Calculated properties

MoI4 on Si-terminated Mo3Si(110) with 3.7 preadsorbed N(CH3)2 per nm², 1.35 nm² cell; rev-vdW-DF2 (remark: this method missed its lab check on clean surfaces; the layer rearranges into a higher form than its reference, and a lower one may exist; it may split as it lands; the search may have missed a lower arrangement of the layer); change in adsorption energy from the clean surface (positive if weaker): 2.29 eV
ferroelectric Pca2_1 HfO2(001) film sandwiched between W(110) electrodes under short-circuit conditions, 8 cation planes thick, bcc W strained to fit the film, abrupt single-domain model, polarization counted from cubic fluorite, with 1/2 O added for each outermost cation at its top interface, polarized away from the top interface, planes counted from the interface that the polarization points away from; r2SCAN+rVV10 (remark: not checked against measurements); mean cation Bader charge in cation plane 1: 2.58 e; mean cation Bader charge in cation plane 2: 2.66 e; mean cation Bader charge in cation plane 3: 2.66 e; mean cation Bader charge in cation plane 4: 2.66 e; mean cation Bader charge in cation plane 5: 2.66 e; mean cation Bader charge in cation plane 6: 2.66 e
Al,Cl-codoped monoclinic ZrO2 (P21/c) with Al on 6.25% of cation sites and Cl on 3.12% of anion sites, stress-free, one quasi-random Zr30Al2O62Cl2 cell; LDA; mean static permittivity (at fixed strain): 19.3; lowest principal static permittivity (at fixed strain): 16.2; middle principal static permittivity (at fixed strain): 20.2; highest principal static permittivity (at fixed strain): 21.5
single chromium adatom at the B-type step edge, with its triangular microfacet, on copper (111); transition-state theory on r2SCAN+rVV10 (remark: this method missed its lab check on barriers; the prefactor is assumed, and may be tenfold off); rate per path of descending the step by exchange (25 °C): 2.3e+07 s⁻¹; rate per path of descending the step by exchange (100 °C): 2.1e+08 s⁻¹; rate per path of descending the step by exchange (250 °C): 2.7e+09 s⁻¹; rate per path of descending the step by exchange (400 °C): 1.1e+10 s⁻¹
Mo in Im-3m, Ti-S pair (Ti on Mo's site and S on Mo's site), 108-site supercell, 2.47 Å apart, on lattice sites 2.73 Å apart, sharing no host neighbours; PBEsol on rescaled r2SCAN geometries (remark: the same calculation in r2SCAN missed its lab check on indium's pairs in Cu and Ag); binding energy (positive if they attract): -0.071 eV
non-crystalline InGaZnO4 formed by cooling at 3 kelvin per picosecond, O atom (bonded to 2 In, 1 Ga and 1 Zn; to 2 In and 1 Ga without the defect; 2.90 Å from the defect) at an O vacancy (charge 0; the missing O was bonded to 2 In and 2 Zn; nearest metals In at 1.9 Å, In at 1.9 Å, Zn at 2.2 Å, Zn at 2.3 Å and Ga at 3.4 Å); r2SCAN (remark: not checked against measurements; a learned potential made the glass; with the core hole its sign may differ); initial-state O 1s binding-energy shift (relative to its element's mean in the defect-free film): 0.10 eV; initial-state O 1s binding-energy shift (relative to the same atom without the defect): 0.32 eV
monoclinic HfO2, nearest-neighbor Si_Hf–Si_Hf pair, charge +1, spin 1/2, about C1 symmetry, nucleus: Hf with 7 O at 2.01 to 2.27 Å, 2.27 Å from the atom with the most spin; HSE06; net spin on the atom (in its Voronoi cell): -0.014 electrons; net s spin on the atom (in its PAW sphere): -0.001 electrons; net p spin on the atom (in its PAW sphere): -0.001 electrons; net d spin on the atom (in its PAW sphere): -0.013 electrons
clean Ge(100)-p(2×2) with buckled dimers, surface Ge atom (bonded to 2 Ge, and to O of the adsorbate; 0.2 Å above the adsorbate-free surface's top heavy atom) beside adsorbed atomic O, coverage 0.78 per nm²; r2SCAN ΔSCF on r2SCAN+rVV10 geometries (remark: a 3p hole stands in for the 3d one; a bond of the surface opens); core-level Ge 3d5/2 binding energy (from the vacuum level of the adsorbate-free surface, calibrated to one measured line): 33.85 eV; core-level Ge 3d5/2 binding-energy shift (relative to the substrate's own line): 0.05 eV; initial-state part of the Ge 3d5/2 shift (relative to the substrate's own line): -0.26 eV; final-state (screening) part of the Ge 3d5/2 shift (relative to the substrate's own line): 0.31 eV
Zn2SnO4 (P4122) with 12.5% of the Zn sites occupied by In (3.1×10²¹ cm⁻³), periodic array of neutral dopants, site beside 4 O, at the undoped r2SCAN lattice, site symmetry 2, no spin-orbit coupling; r2SCAN (remark: not checked against measurements; another form is close in energy, and other methods may prefer it); Fermi level above the conduction band edge (undoped host with as many electrons in rigid bands): 1.912 eV; density of states at the Fermi level (undoped host with as many electrons in rigid bands): 3.6e+21 per eV per cm³
bare Co(0001) surface, ordered monolayer of the sulfonic acid C10H5F17O3S (R-SO3H → RSO3* + ½ H2, R = 1H,1H,2H,2H-perfluorodecyl); rev-vdW-DF2 (remark: this kind of calculation missed its lab check); packing density with the lowest energy per molecule (out of 2.72, 3.17 and 3.81): 2.72 molecules/nm²
cubic Al in Fm-3m, kink on the close-packed B-type step (triangular microfacet) on the (111) surface, unreconstructed, from the vicinal (13 15 7) surface with kinks 9.9 Å apart and terraces 8.2 Å wide; r2SCAN+rVV10 on rescaled PBEsol geometries (remark: this method missed its lab check; not converged with the slab's thickness or the k-mesh); kink formation energy: 89 meV; mean distance between thermal kinks (estimated at 25 °C for independent kinks): 4.9 nm; mean distance between thermal kinks (estimated at 200 °C for independent kinks): 1.6 nm; mean distance between thermal kinks (estimated at 400 °C for independent kinks): 0.95 nm
amorphous In-Ga-Zn-O (In:Ga:Zn = 2:1:2), O atom (bonded to 1 In and 2 Zn; 3.96 Å from the defect) at interstitial H (charge -1; as a hydroxyl; nearest metals Zn at 2.4 Å, In at 2.5 Å, Zn at 2.7 Å, In at 2.9 Å and In at 3.0 Å); r2SCAN (remark: not checked against measurements; a learned potential made the glass; it may ionize in a larger cell; metals trap two of the electrons, and in HSE06 such forms are almost never as stable as charge +1; without the cell's charged background, about 0.2 eV higher per unit of positive charge; with the core hole its sign may differ); initial-state O 1s binding-energy shift (relative to its element's mean in the defect-free film): -0.40 eV; initial-state O 1s binding-energy shift (relative to the same atom without the defect): 0.05 eV